{"formula": "hexagonal wurtzite Ga0.67Sc0.33N(0001) slab between the Al-terminated (001) surfaces of two IrAl electrodes shorted together", "case": "8 cation planes thick, ordered alloy with zigzag chains of the rarer cation, CsCl-type IrAl strained to fit the film, abrupt single-domain model, at the interface that the polarization points away from", "xc": "r²SCAN+rVV10", "remark": "not checked against measurements", "areal density of contacts from the film's Ga to the electrode's Al [per nm²]": 4.7, "shortest length of contacts from the film's Ga to the electrode's Al [Å]": 2.86, "mean length of contacts from the film's Ga to the electrode's Al [Å]": 2.89}